PBEsol ΔSCF on r2SCAN geometries run on α-Al2O3 in R-3c, Cl on O's site next to interstitial H, charge +2, atom: Cl with 3 Al at 2.13 to 2.23 Å and 6 O at 2.64 to 2.71 Å, part of the defect (remark: such values missed their lab check, which had only other elements) finished: ΔEB(Cl 2p) relative to Cl_O (q = +1) = -0.51 eV
rev-vdW-DF2 run on dissociation of adsorbed Al(CH3)Cl into adsorbed Al(CH3) and Cl on Rh(111) (remark: this method missed its lab check; the saddle is mainly another motion than the bond's breaking) finished: Ea from the adsorbed reactant = 0.13 eV
r2SCAN+rVV10 run on amorphous SiO2 with 4.1 OH per nm², bis(dimethylamino)dimethylsilane adsorbed, 1.45 nm² cell (remark: one patch of a glass that a learned potential made; the slab has a lower form) finished: shortest nitrogen–hydrogen distance, from the molecule to the surface = 1.60 Å, total Bader charge of the adsorbed molecule = 0.17 e
TASK on r2SCAN geometries run on hexagonal SiC (4H, P6₃mc) with 1.3×10²¹ N atoms/cm³ occupying 2.78% of the Si positions, periodic array of neutral dopants, site beside 4 C (quasi-cubic), at the undoped r2SCAN lattice, site symmetry m, no spin-orbit coupling (remark: not checked against measurements; another form is close in energy, and other methods may prefer it; the valence band edge is ill-defined) finished: calculated mean energy of the second-lowest minority-spin impurity band in the gap (above the valence band edge) = 2.18 eV, calculated bottom of the second-lowest minority-spin impurity band in the gap (above the valence band edge) = 1.75 eV, calculated top of the second-lowest minority-spin impurity band in the gap (above the valence band edge) = 2.43 eV, filling of the second-lowest minority-spin impurity band in the gap = 0.0 %, share on N of the second-lowest minority-spin impurity band in the gap = 30 %, fraction of the second-lowest minority-spin in-gap impurity band localized on the neighbors of N = 32 %
rev-vdW-DF2 run on O2 adsorbed on Pt(111) finished: minimum bond length from adsorbed-species oxygen to surface platinum = 2.01 Å, O–O bond distance in the adsorbate = 1.40 Å
scalar-relativistic r2SCAN run on pair of neutral Ba and Ir atoms in vacuum, lowest electronic state found, the interaction energy over the bare nuclei's repulsion (remark: not checked against measurements; lacks spin-orbit coupling, which matters here) finished: screening function at r = 1.2 Å = 0.00245, screening function at r = 1.3 Å = 0.00163, screening function at r = 1.4 Å = 0.00106, screening function at r = 1.5 Å = 0.000662, screening function at r = 1.6 Å = 0.000381, screening function at r = 1.8 Å = 5.31e-05
PBEsol run on Pca2₁ HfO2 with 6.25% Ca on cation sites, compensated by vacancies on 3.12% of O sites, (111) film at +2% biaxial strain, one quasi-random Hf30Ca2O62 cell, single domain, axis 1 the long one and 3 along the polarization as counted from fluorite (remark: not checked against measurements) finished: stiffness tensor element c44 = 71 GPa, stiffness tensor element c55 = 54 GPa, stiffness tensor element c66 = 86 GPa
optB88-vdW//r2SCAN+rVV10 run on amorphous TiO2 with 4.1 OH per 100 Å² of surface, reaction O-H* + Ru(tmm)(CO)3 → O-Ru(CO)3(tmm·H)* (Ru(tmm)(CO)3 = tricarbonyl(trimethylenemethane)ruthenium) at a full inhibitor layer of trimethoxy(propyl)silane (bound by Si(nPr)(OMe)3 + H* → SiC5H13O2* + CH4O; 2.0 per nm²), less one molecule per cell,, 1.46 nm² cell (remark: not checked against measurements; one patch of a glass that a learned potential made) finished: energy of the transition state with respect to the separated reactants = 0.21 eV, energy barrier with respect to the adsorbed state = 1.24 eV, ΔETS, inhibited minus uninhibited surface, each at its best site = 0.11 eV, ΔEr for forming the adsorbed products from the non-interacting reactants = -1.00 eV
r2SCAN+rVV10 run on CO2 adsorbed on bare MgO(100), coverage 0.71 per nm², intact finished: min. d(O–Mg), adsorbate O to surface Mg = 2.14 Å, min. d(C–O), adsorbate C to surface O = 1.43 Å, largest Δd(C-O) on adsorption = 0.084 Å
r2SCAN run on amorphous InGaZnO4 cooled from the melt at 270 K/ps, O atom (neighbours Ga at 1.88 Å (which has 4 O), Zn at 2.02 Å (4 O), Zn at 2.07 Å (4 O), In at 2.35 Å (5 O); 2.53 Å from the defect) at interstitial H (charge -1; as H on metal; nearest metals Zn at 1.6 Å, In at 1.8 Å, Ga at 2.5 Å, Zn at 3.0 Å and In at 3.2 Å) (remark: such values missed their lab check; a learned potential made the glass; usually not the lowest form at this charge) finished: nuclear quadrupole coupling constant C_Q of ¹⁷O = -2.58 MHz, electric field gradient asymmetry parameter = 0.53
B3LYP-D4/C-PCM run on the intermediate in the aqueous oxidation of the Ge-Ge bond of Ge(GeH3)(OH)2-GeH3 (a cluster model of germanium) by HOCl, 3 further explicit waters, etchant at 1 mol/L, multistep oxidation; at this point: adduct finished: internuclear distance of the scissile Ge–Ge bond to the leaving group = 2.447 Å
optB88-vdW//rev-vdW-DF2 run on vanadium(III) bromide (VBr3) in R-3, rhombohedral (remark: open d shells are described poorly without a U; only collinear orders in a small cell were searched) finished: net magnetic moment per f.u. = 2 μB, maximum magnetic moment on an individual atom = 1.95 μB
ωB97M-V//ωB97X-D3(BJ) run on gaseous Mo(OAc)2, name: bis(acetato)molybdenum finished: ground-state 2S + 1 value = 5
PBEsol run on a single Ru adatom on bare TiN(111), ending in Ti, unreacted with the surface (remark: the same calculation in r2SCAN+rVV10 missed its lab check; includes a change of the slab's own moment; the program warned about an electronic state; the slab's magnetism may be an artefact) finished: atomic binding energy to the surface, referenced to the atom in vacuum (positive if bound) = 7.38 eV
rev-vdW-DF2//r2SCAN+rVV10 run on amorphous HfO2 with 6.7 OH per 100 Å² of surface, reaction MoCl5 → MoCl4* + Cl* at a full inhibitor layer of aniline (bound by aniline + OH* → C6H6N* + H2O; 4.2 per nm²), less one molecule per cell,, 1.19 nm² cell (remark: not checked against measurements; from a constrained structure, not a true saddle; one patch of a glass that a learned potential made) finished: energy of the transition state with respect to the separated reactants = -0.57 eV, energy barrier with respect to the adsorbed state = 0.60 eV, ΔETS, inhibited minus uninhibited surface, each at its best site = 1.60 eV
CCSD(T)//PBE0-D3(BJ) run on gas-phase reaction SiCl3(NHEt) → SiHCl3 + HN=CHMe (remark: not checked against measurements) finished: ΔH‡ (298 K), one step = 305.2 kJ/mol